Simulation summary

Within LAK on r²SCAN geometries, an O atom (neighbours Ga at 1.85 Å (which has 4 O), Zn at 1.99 Å (4 O), In at 2.20 Å (5 O), In at 2.54 Å (4 O); 3.18 Å from the defect) at an O vacancy (charge +1; the missing O was bonded to 2 In and 2 Zn; nearest metals In at 1.9 Å, Zn at 2.2 Å, In at 2.3 Å, Zn at 2.6 Å and In at 3.4 Å) in amorphous InGaZnO_x (In/Ga/Zn molar ratio 4/2/3) (remark: not checked against measurements; a learned potential made the glass; this form is never the stable one in HSE06) is found to have an isotropic component of the ¹⁷O hyperfine tensor of -91.0 MHz, a principal value of A(¹⁷O) with the smallest magnitude of -77.0 MHz, a principal ¹⁷O hyperfine coupling constant of intermediate magnitude of -77.0 MHz and a largest-magnitude principal value of the ¹⁷O hyperfine tensor of -118 MHz. An O atom (neighbours Ga at 1.82 Å (which has 4 O), Ga at 1.92 Å (5 O), Ga at 1.93 Å (6 O); 2.81 Å from the defect) at an O vacancy (charge +1; the missing O was bonded to 3 Ga; nearest metals Ga at 1.9 Å, Ga at 2.0 Å, Ga at 2.2 Å, Ga at 3.1 Å and Ga at 3.3 Å) in Ga2O3 in the amorphous state was studied in LAK on r²SCAN geometries (remark: not checked against measurements; a learned potential made the glass; this form is never the stable one in HSE06), where its isotropic component of the ¹⁷O hyperfine tensor equals -43.7 MHz, its principal value of A(¹⁷O) with the smallest magnitude equals -35.0 MHz, its principal ¹⁷O hyperfine coupling constant of intermediate magnitude equals -35.4 MHz and its largest-magnitude principal value of the ¹⁷O hyperfine tensor equals -60.9 MHz. An O atom (neighbours Ga at 1.83 Å (which has 4 O), Zn at 1.96 Å (5 O), In at 2.04 Å (4 O); 2.84 Å from the defect) at an O vacancy (charge +1; the missing O was bonded to 2 In, 1 Ga and 1 Zn; nearest metals In at 2.0 Å, In at 2.0 Å, Ga at 2.2 Å, Zn at 2.5 Å and Zn at 3.6 Å) in amorphous InGaZnO_x (In/Ga/Zn molar ratio 1/3/2) was studied in HSE06 on r²SCAN geometries (remark: not checked against measurements; a learned potential made the glass; this form is never the stable one in HSE06), where its isotropic component of the ¹⁷O hyperfine tensor equals -57.0 MHz, its principal value of A(¹⁷O) with the smallest magnitude equals -46.0 MHz, its principal ¹⁷O hyperfine coupling constant of intermediate magnitude equals -46.1 MHz and its largest-magnitude principal value of the ¹⁷O hyperfine tensor equals -78.8 MHz. Within r²SCAN, an O atom (neighbours Zn at 1.93 Å (which has 3 O), Zn at 1.95 Å (4 O), Zn at 2.00 Å (4 O), Zn at 2.00 Å (5 O); 2.51 Å from the defect) at interstitial H (charge 0; as H on metal; nearest metals Zn at 1.7 Å, Zn at 1.7 Å, Ga at 2.8 Å, Zn at 2.8 Å and Zn at 3.1 Å) in amorphous InGaZnO_x (In/Ga/Zn molar ratio 1/3/6) (remark: a learned potential made the glass; the structure isn't a minimum in HSE06; this form is never the stable one in HSE06) is found to have an isotropic component of the ¹⁷O hyperfine tensor of -25.6 MHz, a principal value of A(¹⁷O) with the smallest magnitude of -7.9 MHz, a principal ¹⁷O hyperfine coupling constant of intermediate magnitude of -8.1 MHz and a largest-magnitude principal value of the ¹⁷O hyperfine tensor of -60.8 MHz.